Simulation summary

Task: estimate the r2SCAN meta-GGA result for Cu substituting for Ag in YAgS2 [P2/m] (1 in 8) (remark: doubtful: it includes the strain energy of another functional's geometry).
Answer: substitution energy 0.02 eV

Task: estimate the r2SCAN meta-GGA result for a neutral tellurium monovacancy (V_Te) in Zr₂N₂Te [P3̄m1, No. 164] (cell size N_atoms = 30).
Answer: mean outward shift of the defect site's first shell of neighbours 0.006 Å and largest shift of a host atom 0.075 Å